{"compound": "wurtzite gallium nitride", "space_group": "P6₃mc", "system": "Pd_Ga defect, total magnetization (μB): 3 for q = 0, 2 for q = -1", "method": "hybrid DFT (HSE06)", "remark": "such values missed their lab check", "energy released on relaxing charge state 0 from the equilibrium geometry of charge state -1 to its own [eV]": 0.47, "Huang–Rhys factor on the q = 0 potential energy surface, starting from the q = -1 structure": 9.2, "1D effective phonon energy ħΩ, charge 0, 0/-1 CCD [meV]": 43, "energy released on relaxing charge state -1 from the equilibrium geometry of charge state 0 to its own [eV]": 0.49, "Huang–Rhys factor on the q = -1 potential energy surface, starting from the q = 0 structure": 9.7, "1D effective phonon energy ħΩ, charge -1, 0/-1 CCD [meV]": 42}
{"compound": "bixbyite yttrium oxide", "system": "V_O defect, total magnetization (μB): 0 for q = 0, 1 for q = -1", "method": "DFT (r2SCAN)", "remark": "from an extrapolated curve; such values missed their lab check", "energy released on relaxing charge state -1 from the equilibrium geometry of charge state 0 to its own [eV]": 0.67, "Huang–Rhys factor on the q = -1 potential energy surface, starting from the q = 0 structure": 16}
{"compound": "beta-gallium oxide", "space_group": "C2/m", "system": "Pt_Ga defect, Ga site with O coordination number 6 and average bond distance 2.00 Å, supercell moment 0 μB for charge +1, 1 μB for charge 0", "method": "hybrid DFT (HSE06)", "remark": "such values missed their lab check", "energy released on relaxing charge state +1 from the equilibrium geometry of charge state 0 to its own [eV]": 1.58, "Huang–Rhys factor on the q = +1 potential energy surface, starting from the q = 0 structure": 28, "1D effective phonon energy ħΩ, charge +1, +1/0 CCD [meV]": 53, "1D effective phonon energy ħΩ, charge 0, +1/0 CCD [meV]": 40}
{"compound": "sinoite (disilicon dinitride oxide)", "system": "Sn_Si defect, total magnetization (μB): 1 for q = -1, 0 for q = -2", "method": "HISS", "remark": "one charge is never the lowest (negative U); such values missed their lab check", "energy released on relaxing charge state -1 from the equilibrium geometry of charge state -2 to its own [eV]": 2.32, "energy released on relaxing charge state -2 from the equilibrium geometry of charge state -1 to its own [eV]": 2.04}
{"compound": "beta-Si3N4", "space_group": "P63/m", "system": "P on Si's site next to interstitial H, net spin 1 μB at charge -1 and 0 μB at charge -2", "method": "hybrid DFT (HSE06)", "remark": "it has rearranged away from the named sites; one charge is never the lowest (negative U); such values missed their lab check", "energy released on relaxing charge state -1 from the equilibrium geometry of charge state -2 to its own [eV]": 1.29, "Huang–Rhys factor on the q = -1 potential energy surface, starting from the q = -2 structure": 26, "1D effective phonon energy ħΩ, charge -1, -1/-2 CCD [meV]": 45, "energy released on relaxing charge state -2 from the equilibrium geometry of charge state -1 to its own [eV]": 1.22, "Huang–Rhys factor on the q = -2 potential energy surface, starting from the q = -1 structure": 21, "1D effective phonon energy ħΩ, charge -2, -1/-2 CCD [meV]": 52}
{"compound": "m-hafnium oxide", "system": "Si_Hf defect, total magnetization (μB): 1 for q = +1, 0 for q = 0", "method": "hybrid DFT (HSE06)", "remark": "from an extrapolated curve; such values missed their lab check", "energy released on relaxing charge state +1 from the equilibrium geometry of charge state 0 to its own [eV]": 1.16, "Huang–Rhys factor on the q = +1 potential energy surface, starting from the q = 0 structure": 35}
{"compound": "zinc-blende SiGe", "space_group": "F-43m", "system": "interstitial F, an ordered alloy, net spin 0 μB at charge +1 and 1 μB at charge 0", "method": "hybrid DFT (HSE06)", "remark": "the same atoms are lower as another defect; one charge is never the lowest (negative U); such values missed their lab check", "energy released on relaxing charge state +1 from the equilibrium geometry of charge state 0 to its own [eV]": 0.31, "Huang–Rhys factor on the q = +1 potential energy surface, starting from the q = 0 structure": 15, "1D effective phonon energy ħΩ, charge +1, +1/0 CCD [meV]": 21, "1D effective phonon energy ħΩ, charge 0, +1/0 CCD [meV]": 16, "0 K emission peak width (FWHM) for capture of a VBM hole by the 0 charge state [eV]": 0.17}
{"compound": "4H-silicon carbide", "system": "Hg_Si defect, hexagonal Si site, spin moment 3 μB in charge state +1 and 2 μB in charge state 0", "method": "DD-r2SCAN", "remark": "such values missed their lab check", "energy released on relaxing charge state +1 from the equilibrium geometry of charge state 0 to its own [eV]": 0.27, "Huang–Rhys factor on the q = +1 potential energy surface, starting from the q = 0 structure": 6.0, "1D effective phonon energy ħΩ, charge +1, +1/0 CCD [meV]": 35, "energy released on relaxing charge state 0 from the equilibrium geometry of charge state +1 to its own [eV]": 0.29, "Huang–Rhys factor on the q = 0 potential energy surface, starting from the q = +1 structure": 6.1, "1D effective phonon energy ħΩ, charge 0, +1/0 CCD [meV]": 38}
{"compound": "diamond cubic silicon", "system": "S_Si defect, total magnetization (μB): 0 for q = +2, 1 for q = +1", "method": "DFT (r2SCAN)", "remark": "such values missed their lab check", "energy released on relaxing charge state +2 from the equilibrium geometry of charge state +1 to its own [eV]": 0.03, "Huang–Rhys factor on the q = +2 potential energy surface, starting from the q = +1 structure": 0.73, "1D effective phonon energy ħΩ, charge +2, +2/+1 CCD [meV]": 36, "energy released on relaxing charge state +1 from the equilibrium geometry of charge state +2 to its own [eV]": 0.03, "Huang–Rhys factor on the q = +1 potential energy surface, starting from the q = +2 structure": 0.73, "1D effective phonon energy ħΩ, charge +1, +2/+1 CCD [meV]": 36}
{"compound": "zinc-blende gallium arsenide", "space_group": "F-43m", "system": "P_Ga defect, total magnetization (μB): 1 for q = +1, 0 for q = 0, metastable minimum for q = 0", "method": "DD-r2SCAN", "remark": "the same atoms are lower as another defect; such values missed their lab check", "energy released on relaxing charge state +1 from the equilibrium geometry of charge state 0 to its own [eV]": 0.13, "Huang–Rhys factor on the q = +1 potential energy surface, starting from the q = 0 structure": 7.5, "1D effective phonon energy ħΩ, charge +1, +1/0 CCD [meV]": 17, "energy released on relaxing charge state 0 from the equilibrium geometry of charge state +1 to its own [eV]": 0.13, "Huang–Rhys factor on the q = 0 potential energy surface, starting from the q = +1 structure": 7.3, "1D effective phonon energy ħΩ, charge 0, +1/0 CCD [meV]": 17}
{"compound": "alpha-quartz silica", "space_group": "P3₂21", "system": "Pt_Si defect, total magnetization (μB): 1 for q = -1, 0 for q = -2, metastable minimum for q = -2", "method": "hybrid DFT (HSE06)", "remark": "such values missed their lab check", "energy released on relaxing charge state -1 from the equilibrium geometry of charge state -2 to its own [eV]": 1.06, "Huang–Rhys factor on the q = -1 potential energy surface, starting from the q = -2 structure": 31, "1D effective phonon energy ħΩ, charge -1, -1/-2 CCD [meV]": 26, "energy released on relaxing charge state -2 from the equilibrium geometry of charge state -1 to its own [eV]": 1.13, "Huang–Rhys factor on the q = -2 potential energy surface, starting from the q = -1 structure": 32, "1D effective phonon energy ħΩ, charge -2, -1/-2 CCD [meV]": 27}
{"compound": "monoclinic IGZO", "space_group": "P2/m", "system": "V_O defect, ordered-cation cell, O site, neighbours 3 In + 1 Zn, d_avg = 2.12 Å, M = 0 μB (q = +2), M = 1 μB (q = +1), metastable at q = +2", "method": "hybrid DFT (HSE06)", "remark": "one charge is never the lowest (negative U); from an extrapolated curve; such values missed their lab check", "energy released on relaxing charge state +1 from the equilibrium geometry of charge state +2 to its own [eV]": 0.88, "Huang–Rhys factor on the q = +1 potential energy surface, starting from the q = +2 structure": 44}
{"compound": "monoclinic ZrO2", "space_group": "P21/c", "system": "Ge on Zr's site, net spin 0 μB at charge 0 and 1 μB at charge -1", "method": "hybrid DFT (HSE06)", "remark": "one charge is never the lowest (negative U); such values missed their lab check", "energy released on relaxing charge state 0 from the equilibrium geometry of charge state -1 to its own [eV]": 1.92, "Huang–Rhys factor on the q = 0 potential energy surface, starting from the q = -1 structure": 44, "1D effective phonon energy ħΩ, charge 0, 0/-1 CCD [meV]": 41, "1D effective phonon energy ħΩ, charge -1, 0/-1 CCD [meV]": 28}
{"compound": "cubic ordered In₀.₇₅Al₀.₂₅As", "space_group": "P-43m", "system": "Coᵢ defect, chemically ordered alloy", "method": "r2SCAN+rVV10 with HSE06 band edges", "remark": "a lower state may be missing; a charge may not be stable; unreliable, as a larger cell changes the relaxation energy greatly", "relaxation energy for electron capture in charge state +2 [eV]": 0.14, "⟨ħω⟩ (e⁻ capture, initial q = +2) [meV]": 21}
{"compound": "hexagonal lanthanum oxide", "space_group": "P-3m1", "system": "Al_La defect, total magnetization (μB): 1 for q = +1, 0 for q = 0", "method": "DD-r2SCAN", "remark": "such values missed their lab check", "energy released on relaxing charge state +1 from the equilibrium geometry of charge state 0 to its own [eV]": 1.08, "Huang–Rhys factor on the q = +1 potential energy surface, starting from the q = 0 structure": 39, "1D effective phonon energy ħΩ, charge +1, +1/0 CCD [meV]": 23, "energy released on relaxing charge state 0 from the equilibrium geometry of charge state +1 to its own [eV]": 1.22, "Huang–Rhys factor on the q = 0 potential energy surface, starting from the q = +1 structure": 41, "1D effective phonon energy ħΩ, charge 0, +1/0 CCD [meV]": 25}
{"compound": "alpha-alumina", "system": "Cᵢ defect, total magnetization (μB): 1 for q = +1, 0 for q = 0, metastable minimum for q = +1", "method": "DFT (r2SCAN)", "remark": "one charge is never the lowest (negative U); such values missed their lab check", "energy released on relaxing charge state +1 from the equilibrium geometry of charge state 0 to its own [eV]": 1.36, "Huang–Rhys factor on the q = +1 potential energy surface, starting from the q = 0 structure": 17, "1D effective phonon energy ħΩ, charge +1, +1/0 CCD [meV]": 72, "energy released on relaxing charge state 0 from the equilibrium geometry of charge state +1 to its own [eV]": 1.44, "Huang–Rhys factor on the q = 0 potential energy surface, starting from the q = +1 structure": 18, "1D effective phonon energy ħΩ, charge 0, +1/0 CCD [meV]": 72}